Computed values

- α-cristobalite SiO2(101) surface with 4.9 single silanol groups per nm², band of the Si-O stretch of O bonded to Hf and Si (mixed with the Hf-O stretch of O bonded to Hf and Si; one mode per cell) at the reacting site after the step Hf-O-H* + Zr(NMe2)4 → Hf-O-Zr(NMe2)3* + HNMe2 (earlier: HfCl4 binds at O-H and loses Cl as HCl, then H2O replaces the grafted group's Cl with OH, releasing HCl (three times)), cell covering 1.6 square nanometres: r²SCAN+rVV10 (remark: the product may have lower forms) mean length of the bonds involved in the stretch 1.609 Å, Cartesian spring constant between the bonded atoms along the internuclear axis 26.0 eV/Å², fraction of the band's vibrational character from the assigned motion 51 %
- β-Si3N4(0001) with 6.0 NH2/nm² and 6.0 NH/nm², band of the N-H stretch of NH bonded to two Si (one mode per cell) at the reacting site after the step N-H* + Hf(OMe)4 → N-Hf(OMe)3* + MeOH, cell covering 1.5 square nanometres: DFT (PBEsol) (remark: the product may have lower forms) mean length of the bonds involved in the stretch 1.026 Å